r²SCAN run on Bi2CaSiO6 [No. 2] finished: ρ_calc = 6.69 g/cm^3, energy relative to competing phases = 14 meV/atom, energy of cohesion = 5.11 eV per atom